ωB97M(2) with measured sublimation enthalpies and rev-vdW-DF2's formation energy of the solid predicts that the reaction Ti(N(CH3)2)3Cp(g) + 2 H2(g) + 2 SiH4(g) → TiSi2(s) + 3 HCN(g) + 8 CH4(g) (remark: the same calculation in ωB97M-V missed its lab check) has a reaction enthalpy at 298 K of -2.90 eV.
CCSD(T) with measured sublimation enthalpies predicts that the reaction Mo(C6H6)2(g) + 3 N2H4(g) → Mo(s) + C6H6(g) + 6 HCN(g) + 6 H2(g) has a reaction enthalpy at 298 K of 2.60 eV.
ωB97M-V with measured sublimation enthalpies and rev-vdW-DF2's formation energy of the solid predicts that the reaction MoH2Cp2(g) + 2 SiH3CH3(g) → MoSi2(s) + CpH(g) + 7/2 C2H2(g) + 11/2 H2(g) (remark: this method missed its lab check) has a reaction enthalpy at 298 K of 6.41 eV.